DFT results

subsurface S migration toward the Si-terminated (111) surface of TiSi₂ (C54), Miller indices for a < b < c, sulfur at 1.5 atoms/nm², subsurface-to-surface, from the lowest-energy site 0–2.15 Å deep to the lowest-energy surface site | rev-vdW-DF2 + harmonic transition-state theory (remark: not checked against measurements; the clean surface is partly reconstructed; a host atom moved far off its site; metastable, as a structure with a displaced host atom lies lower; the saddle leads to a state with a displaced host atom) | log10 of the rate constant in s⁻¹ (200 °C): 8.8 | log10 of the rate constant in s⁻¹ (300 °C): 9.5 | log10 of the rate constant in s⁻¹ (400 °C): 10.0
a-Si₂N₂O, reaction Si-O + H2S → Si-SH + H-O of one molecule with one Si-O bond, at a typical Si–O–Si linkage of 114°, breaking bond 1.64 Å, target Si bonded to 1 O and 3 N, leaving O to 2 Si | transition-state theory on r²SCAN+rVV10 (remark: not checked against measurements; a learned potential made the glass; other bonds change too; may be several orders of magnitude too high; the highest of 2 saddles; includes the molecule's move from another atom, where it may react more easily; the attacked bond doesn't fully break; no tunnelling or back reaction) | log10 of the rate constant in s⁻¹ (once the molecule is beside the bond, 25 °C): -19.9
N diffusing outward at the Co(0001) surface in the ferromagnetic state, N coverage 4.2 nm⁻² (2 per cell), least strongly bound atom, lowest-energy site at depth 2.15–4.3 Å → lowest-energy subsurface site at depth ≤ 2.15 Å, others stay on the surface | RPBE + harmonic transition-state theory on rescaled rev-vdW-DF2 geometries and vibrations (remark: not checked against measurements) | log10 of the rate constant in s⁻¹ (200 °C): -1.0 | log10 of the rate constant in s⁻¹ (300 °C): 1.4 | log10 of the rate constant in s⁻¹ (400 °C): 3.2
a-Al₃O₃N, reaction Al-N + H2 → Al-H + H-N of one molecule with one Al-N bond, one representative site: d(Al–N) = 1.97 Å, attacked Al neighbors 3 O + 2 N, leaving N neighbors 4 Al, ∠Al–N–Al = 88°, 98°, 124° from this bond | transition-state theory on r²SCAN+rVV10 (remark: not checked against measurements; a learned potential made the glass; other bonds change too; may be several orders of magnitude too high; the search is unsure in glasses with a metal; no tunnelling or back reaction) | log10 of the rate constant in s⁻¹ (once the molecule is beside the bond, 25 °C): -14.3 | log10 of the rate per bond in s⁻¹ (in equilibrium with the gas at 1 bar, 25 °C): -39.1